Q: What does r2SCAN+rVV10 give for the band of the symmetric C-H stretch of CH2 bonded to two C (one mode per cell) at the reacting site after the step Ru(chd)(CO)3 → Ru(chd)(CO)2* + CO (chd = 1,3-cyclohexadiene) on (101) surface of α-cristobalite SiO2 with 4.9 Q³ silanols/nm² (in-plane cell area of 1.6 nm²) (remark: such values missed their lab check in r2SCAN+rVV10; the product may have lower forms)?
A: The band position (harmonic approximation) is 3000 1/cm, the anharmonic wavenumber estimated from a Morse potential is 2865 1/cm and the harmonic band position after H → D exchange is 2187 1/cm.